Computed values

Calculations on the Mn-Al compound Mn₃Al₅ in I4/mmm, no. 139 with r²SCAN yield a bulk elastic modulus of 99 GPa. With r²SCAN, we obtain for FeMnYCaC₄ in Pmm2, no. 25 a net spin moment of 0.00 μB per atom. Calculations on the (21-30) surface of Nb2Mn3Si in P63/mmc with r²SCAN yield a surface formation energy of 2.30 J/m2. Calculations on scandium oxide (Sc₆O₅) in Cmmm, no. 65 with r²SCAN yield a net spin moment of 0.00 μB per atom.